According to DFT-PBE, CuInSe$_{2}$(100) [Pmn2$_{1}$, #31] (4.1 Å film) has an EA of 4.42 eV. As measured, CuInSe2 (chalcopyrite, I-42d) has an electron affinity of 4.58 eV (300 K).